{"formula": "CaHf₅Al₂N₂", "sg": "P1, No. 1", "case": "two dopants in close proximity", "xc": "DFT-HSE06", "remark": "doubtful: it includes the strain energy of another functional's geometry", "interaction energy of the pair (negative for attraction) [eV]": -0.061}
{"formula": "Mg₄MnNi₇", "sg": "C222₁, No. 20", "case": "pair in the middle configuration", "xc": "DFT-HSE06", "remark": "doubtful: it includes the strain energy of another functional's geometry", "interaction energy of the pair (negative for attraction) [eV]": 2.097}
{"formula": "Ta₅MoMn₂Ga₄C₄", "sg": "Cm, No. 8", "case": "widely separated impurity pair", "xc": "PET-OMat-S (machine-learned potential)", "interaction energy of the pair (negative for attraction) [eV]": 0.050}
{"formula": "Ca₂Mg₂₅Sc₁₈Ru₉", "sg": "Cmmm, No. 65", "case": "pair in the middle configuration", "xc": "r2SCAN+D3(BJ)-ATM", "remark": "doubtful", "interaction energy of the pair (negative for attraction) [eV]": -0.261}
{"formula": "Ta₉MoNb₂C₆", "sg": "P3m1, No. 156", "case": "widely separated impurity pair", "xc": "r2SCAN+D3(BJ)-ATM", "remark": "doubtful: the reference from which the result counts may be unsound", "interaction energy of the pair (negative for attraction) [eV]": 0.030}
{"formula": "ZnAg₅Nb₂S₈", "sg": "P1, No. 1", "case": "two dopants in close proximity", "xc": "HISS", "remark": "doubtful: it includes the strain energy of another functional's geometry", "interaction energy of the pair (negative for attraction) [eV]": -0.096}
{"formula": "La6Ag6BiSb5", "sg": "Cmc21", "case": "far pair", "xc": "SG4", "remark": "doubtful: it includes the strain energy of another functional's geometry", "interaction energy of the pair (negative for attraction) [eV]": -0.014}
{"formula": "Mg7CuSi4", "sg": "Cm", "case": "middle pair", "xc": "PBEsol+D3(BJ)", "remark": "doubtful: it includes the strain energy of another functional's geometry", "interaction energy of the pair (negative for attraction) [eV]": 0.882}
{"formula": "W₈Ge₂GaSi₁₃", "sg": "I4mm, No. 107", "case": "two dopants in close proximity", "xc": "DFT-HSE06", "remark": "doubtful: it includes the strain energy of another functional's geometry", "interaction energy of the pair (negative for attraction) [eV]": 0.166}
{"formula": "Hg3Zn12S3As2Se10", "sg": "Cm", "case": "close pair", "xc": "DFT-HSE06", "remark": "doubtful: it includes the strain energy of another functional's geometry", "interaction energy of the pair (negative for attraction) [eV]": -0.341}
{"formula": "Cu₄Al₇NiO₁₆", "sg": "Cmm2, No. 35", "case": "two dopants in close proximity", "xc": "PET-OMat-S (machine-learned potential)", "remark": "doubtful: the cells may differ in a second way, such as a distortion that only some of them made, so their differences needn't come from the stated change", "interaction energy of the pair (negative for attraction) [eV]": 0.132}
{"formula": "Sc₄Sn₂S₇N", "sg": "Fmm2, No. 42", "case": "two dopants in close proximity", "xc": "DFT-PBEsol", "remark": "doubtful: the reference from which the result counts may be unsound", "interaction energy of the pair (negative for attraction) [eV]": 1.599}
{"formula": "LaPd4Zn7Ga", "sg": "Cm", "case": "close pair", "xc": "PET-OMAD-S (machine-learned potential)", "remark": "doubtful", "interaction energy of the pair (negative for attraction) [eV]": -0.102}
{"formula": "Ga₈TaTe₇", "sg": "P-3m1, No. 164", "case": "widely separated impurity pair", "xc": "PET-OMAD-S (machine-learned potential)", "remark": "doubtful: it includes the strain energy of another functional's geometry", "interaction energy of the pair (negative for attraction) [eV]": -3.173}
{"formula": "Ti₁₁PbAu₄", "sg": "Cc, No. 9", "case": "pair in the middle configuration", "xc": "DFT-PBEsol", "remark": "doubtful", "interaction energy of the pair (negative for attraction) [eV]": 0.025}
{"formula": "CdIn₇P₄As₃Sb", "sg": "P1, No. 1", "case": "widely separated impurity pair", "xc": "r2SCAN+SOC", "remark": "doubtful: it includes the strain energy of another functional's geometry", "interaction energy of the pair (negative for attraction) [eV]": 0.343}
{"formula": "Cd25Fe2S27", "sg": "R3m", "case": "far pair", "xc": "PET-OMat-S (machine-learned potential)", "interaction energy of the pair (negative for attraction) [eV]": -0.015}
{"formula": "HfZr9Ga6O2", "sg": "Amm2", "case": "close pair", "xc": "DFT-HSE06", "remark": "doubtful: it includes the strain energy of another functional's geometry", "interaction energy of the pair (negative for attraction) [eV]": -0.002}
{"formula": "Li₂Ni₁₃Au₅", "sg": "C2/m, No. 12", "case": "pair in the middle configuration", "xc": "HSE12s", "remark": "doubtful: it includes the strain energy of another functional's geometry", "interaction energy of the pair (negative for attraction) [eV]": 3.698}
{"formula": "La3Ni3Au3Sn5Sb", "sg": "P1", "case": "close pair", "xc": "BLYP", "remark": "doubtful: it includes the strain energy of another functional's geometry", "interaction energy of the pair (negative for attraction) [eV]": -0.002}
{"formula": "Ru₂Al₁₁Pb", "sg": "P1, No. 1", "case": "pair in the middle configuration", "xc": "r2SCAN+SOC", "remark": "doubtful: it includes the strain energy of another functional's geometry", "interaction energy of the pair (negative for attraction) [eV]": -0.243}
{"formula": "MnRu₇Si₄", "sg": "Cm, No. 8", "case": "pair in the middle configuration", "xc": "DFT-r2SCAN", "remark": "doubtful: it includes the strain energy of another functional's geometry", "interaction energy of the pair (negative for attraction) [eV]": -0.137}
{"formula": "Li₁₇CoO₁₈", "sg": "C2, No. 5", "case": "pair in the middle configuration", "xc": "r2SCAN+rVV10", "remark": "doubtful: the cells may differ in a second way, such as a distortion that only some of them made, so their differences needn't come from the stated change", "interaction energy of the pair (negative for attraction) [eV]": -2.205}
{"formula": "ZnW₈N₉", "sg": "Cc, No. 9", "case": "pair in the middle configuration", "xc": "CHGNet 0.3.0 (machine-learned potential)", "remark": "doubtful: the cell, or its vacuum, may be too small for this result", "interaction energy of the pair (negative for attraction) [eV]": 0.206}
{"formula": "Sr₆Y₃CdAg₅", "sg": "Cmmm, No. 65", "case": "two dopants in close proximity", "xc": "DFT-r2SCAN", "remark": "doubtful", "interaction energy of the pair (negative for attraction) [eV]": -0.024}
{"formula": "Y3MnAlPS6", "sg": "P1", "case": "close pair", "xc": "optB88-vdW", "remark": "not the ground state; doubtful: it includes the strain energy of another functional's geometry", "interaction energy of the pair (negative for attraction) [eV]": 0.652}
{"formula": "Cd₄GaP₇", "sg": "P1, No. 1", "case": "two dopants in close proximity", "xc": "r2SCAN+rVV10", "remark": "doubtful: it includes the strain energy of another functional's geometry", "interaction energy of the pair (negative for attraction) [eV]": 0.002}
{"formula": "SrMo₆PS₇", "sg": "P1, No. 1", "case": "pair in the middle configuration", "xc": "r2SCAN+D3(BJ)+SOC", "remark": "doubtful: it includes the strain energy of another functional's geometry", "interaction energy of the pair (negative for attraction) [eV]": -0.711}
{"formula": "Mg₇PdC₄", "sg": "Immm, No. 71", "case": "two dopants in close proximity", "xc": "PET-OMat-S (machine-learned potential)", "interaction energy of the pair (negative for attraction) [eV]": -0.287}
{"formula": "Ga₈RhSe₇", "sg": "P-3m1, No. 164", "case": "widely separated impurity pair", "xc": "r2SCAN+D3(BJ)", "remark": "doubtful", "interaction energy of the pair (negative for attraction) [eV]": -1.169}
{"formula": "Ge₃Ga₂Si₃₁", "sg": "Fmm2, No. 42", "case": "pair in the middle configuration", "xc": "DFT-HSE06", "remark": "doubtful: it includes the strain energy of another functional's geometry", "interaction energy of the pair (negative for attraction) [eV]": -0.128}
{"formula": "Zn₄AuP₇", "sg": "P1, No. 1", "case": "pair in the middle configuration", "xc": "DFT-PBEsol", "remark": "doubtful: the reference from which the result counts may be unsound", "interaction energy of the pair (negative for attraction) [eV]": -0.617}